DFT results

Al₅P₄As (space group R3m), neutral vacant aluminum site (site 2 of 5), 70 atoms per supercell / PBE / average outward movement of the atoms coordinating the defect site -0.205 Å / maximum host-atom displacement 0.303 Å
Fe₂CoNi(110) surface (space group P4/mmm), 8.1 Å thick layer / PBEsol / magnetization M 1.99 Bohr magnetons per atom
SnGeO₄(100) surface (space group Cmmm), 13.1 Å thick layer / PBE / electron affinity χ 7.28 eV
GaAl2As2P (space group Cm), (010) surface, 4.0 Å film / MS2 (remark: doubtful: it includes the strain energy of another functional's geometry) / specific surface energy 0.71 J m-2
tetragonal lanthanum vanadate(100) surface (space group I4₁/amd), 11.3 Å thick layer / WC / ionisation energy 6.93 eV
Ta4NbC5 (space group I4/mmm) / SevenNet-l3i5 (machine-learned potential) / elastic constant C44 115.0 GPa
ScAlN₂ (space group P4/mmm), neutral vacant nitrogen site (next to 4 Al and 2 Sc), 32 atoms per supercell / PBE / theoretical max. energy gap near E_F 0.335 eV / theoretical HOMO-LUMO energy gap ΔE_HL 0.000 eV
3R-MoSSe, two-dimensional (2D) nanosheet, N = 4 layers / PET-OMAD-S+D3(BJ) (machine-learned potential) / energy of cleavage 0.95 J m-2
rock-salt hafnium carbide (space group Fm3̄m) / PBE / V/N 12.6 Å³ per atom
HfSTe (space group P3m1), sheet, 1 layer / PBE / electronic DOS in a window of about ±0.2 eV centered on the Fermi energy 0.212 states/eV per atom
CdAs₂ (cadmium diarsenide) (space group I4₁22), neutral cadmium on the arsenic site, 24 atoms per supercell / r2SCAN / average outward movement of the atoms coordinating the defect site 0.264 Å / maximum host-atom displacement 0.346 Å
NbTaS2Se2, sheet / WC (remark: doubtful) / electronic DOS in a window of about ±0.4 eV centered on the Fermi energy 0.647 states/eV per atom